First-principles data

Within RPBE, CoSi2 (Fm-3m) (fluorite-type structure, under a constant hydrostatic tension of 2 GPa, in tension along [100], other stresses relaxed, stress and strain counted from the hydrostatic state) (remark: past the first instability in r2SCAN) is found to have a true stress at 15% elongation of 12.4 GPa, a true stress at 17.5% elongation of 14.0 GPa, a true stress at 20% elongation of 15.9 GPa, a true stress at 22.5% elongation of 18.3 GPa, a true stress at 25% elongation of 20.6 GPa and a true stress at 27.5% elongation of 22.8 GPa.
SiC (P63mc) (polytype 4H, tensile axis [2-1-10], other σij = 0) was studied in r2SCAN, where its true stress at 30% elongation equals 60.0 GPa, its true stress at 32.5% elongation equals 59.7 GPa, its true stress at 35% elongation equals 58.9 GPa and its true stress at 37.5% elongation equals 57.8 GPa.
NbLiO3 (R3c) (structure type LiNbO3, tensile axis ∥ [10-11], other σij = 0) was studied in PBEsol, where its true stress at 1% elongation equals 1.68 GPa, its true stress at 2.5% elongation equals 4.06 GPa, its true stress at 5% elongation equals 7.45 GPa, its true stress at 7.5% elongation equals 9.69 GPa and its true stress at 8.8% elongation equals 9.87 GPa.
ZrO2 (P42/nmc) (tetragonal structure, in tension along [001], other stresses relaxed) was studied in RPBE, where its true stress at 1% elongation equals 1.79 GPa and its true stress at 2.5% elongation equals 4.11 GPa.